Calculated properties

rhombohedral Ag3NO3Se (space group R3c, rhombohedral), +1.5% uniaxial strain along [1-100]
functional: DFT-PBEsol
remark: doubtful
hole mass (harmonic mean over directions): 1.356 m_e

HfTi2CrC4 (space group C2/m)
functional: MACE-MPA-0 (machine-learned potential)
remark: without LO-TO splitting
highest zone-center phonon: 701 cm⁻¹

rhombohedral Ta2Au2C (space group R-3m, rhombohedral)
functional: vdW-DF3-opt2
volume: 15 Å³ per atom

triclinic C6H4ClN3 (space group P-1, triclinic), at 1 GPa
functional: HSE06+BSE
binding energy of the lowest direct exciton: 1.208 eV
energy of the lowest bright exciton: 2.692 eV